Simulation summary

Compound  Space group  Functional  DOS within ~0.4 eV of E_F [states/eV per atom]
LaCuIrGe2  #119  r2SCAN+rVV10  0.597